According to r²SCAN, tetragonal Ag$_{8}$W (I4/mmm, no. 139) has a density of 11.23 g/cm3, an average nearest-neighbour interatomic distance of 2.812 Å, an a-axis lattice constant of 10.49 Å, a cell parameter along the c axis of 2.812 Å and a mean W-site bond distance (CN = 12) of 2.942 Å. At the HISS level, tetragonal AlGa$_{4}$N$_{5}$ (I$\bar{4}$, no. 82) shows a K$_{0}$ of 219 GPa. According to GGA-PBEsol, trigonal RhCaO$_{6}$I (P312, no. 149) (remark: without LO-TO splitting) has a top zone-centre optical mode of 655 cm^-1. According to GGA-PBEsol, trigonal Cd$_{2}$MgO$_{3}$ (P3m1, no. 156) has a calculated minimum direct energy gap of 0.218 eV. According to PET-MAD-S 1.6 (machine-learned potential), trigonal InLaSi$_{2}$ (P$\bar{3}$m1, no. 164) has a softest optical mode frequency at q = 0 (negative if unstable) of 55.47 cm^-1. According to LDA, orthorhombic CoGe$_{2}$ (Cmce, no. 64) (+3% biaxial strain in the (100) plane) has a N(E) within ~0.4 eV of E$_{F}$ of 0.510 states/eV per atom, an E(ε) − E(0) of 19.80 meV per atom and an average in-plane stress (tensile positive) of 7.354 GPa. According to GGA-PBEsol, monoclinic GaInSe$_{2}$ (C2/c, no. 15) has a K$_{0}$ of 21 GPa. At the GGA-PBEsol level, cubic MgPt$_{4}$Ba (F$\bar{4}$3m, no. 216) shows a ΔH$_{f}$ of -0.58 eV/atom. At the r²SCAN+SOC level, tetragonal Rh$_{4}$Mn (I4/m, no. 87) (remark: not the ground state) shows a net spin moment of 0.65 μB per atom. At the HSE level, tetragonal AgMnSc$_{2}$C (P4/mmm, no. 123) (+1% uniaxial strain along [001]) shows a calculated band gap of 0.00 eV. At the r²SCAN+D3(BJ) level, monoclinic InSnRbBr$_{4}$Cl$_{2}$ (C2, no. 5) (-2.4% biaxial strain in the (001) plane) shows a cell volume per atom of 35.8 A^3/atom. At the HSE level, monoclinic Al$_{2}$GaScN$_{4}$ (Cm, no. 8) (-3% uniaxial strain along [001], other dimensions held) shows a calculated minimum direct energy gap of 4.886 eV. At the r²SCAN level, HfSiO4 (P63mc) shows a softest optical mode frequency at q = 0 (negative if unstable) of 12.85 cm^-1. At the HSE level, tetragonal Zn$_{2}$CdMgO$_{4}$ (P$\bar{4}$2m, no. 111) shows a calculated band gap of 2.42 eV. According to PET-OMat-S (machine-learned potential), tetragonal AlCuSiSe$_{4}$ (I$\bar{4}$, no. 82) (remark: without LO-TO splitting) has a top zone-centre optical mode of 401 cm^-1. According to PET-OMat-S (machine-learned potential), orthorhombic V$_{2}$NbZrN$_{4}$ (Pmm2, no. 25) has a cell volume per atom of 10.0 A^3/atom. According to GGA-PBEsol, cubic NbAg$_{3}$Se$_{4}$ (P$\bar{4}$3m, no. 215) has a C$_{44}$ of 8.49 GPa, a Voigt-Reuss-Hill Poisson ratio ν$_{VRH}$ of 0.294, a longitudinal wave speed c$_{L}$ in a polycrystal of 2.824 km/s, a polycrystalline transverse sound velocity of 1.527 km/s and a Θ$_{D}$ (elastic) of 166.8 K. According to GGA-PBEsol, orthorhombic Al$_{5}$Ag (Pmmm, no. 47) has a cell volume per atom of 16.3 A^3/atom. At the GGA-PBEsol level, Mg2HfZr3In6 (I4mm) (at 4.5 GPa) shows a cell volume per atom of 20.4 A^3/atom. At the r²SCAN level, cubic BiFePbSrO$_{6}$ (F$\bar{4}$3m, no. 216) (on the lattice of SrPbFeNbO6) shows an average nearest-neighbour interatomic distance of 2.129 Å and a mean Bi-site bond distance (CN = 6) of 2.045 Å. According to GGA-PBEsol, tetragonal Al$_{3}$NiIrRu (P4mm, no. 99) has a ΔH$_{f}$ of -0.78 eV/atom. According to r²SCAN, monoclinic NbP$_{2}$ (C2/m, no. 12) (+3.6% uniaxial strain along [010]) has a maximum distance from P to its first-shell neighbors of 2.956 Å and a strain averaged over the two transverse directions of -0.678 %. According to GGA-PBEsol, Y3Li2Ag (P4/mmm) has a K$_{0}$ of 42 GPa. According to LDA, orthorhombic VTiO$_{4}$ (Pnc2, no. 30) has a N(E) within ~0.4 eV of E$_{F}$ of 0.460 states/eV per atom, a spin polarization near E$_{F}$ of 80.44 % and a maximum local spin moment of 0.914 μB.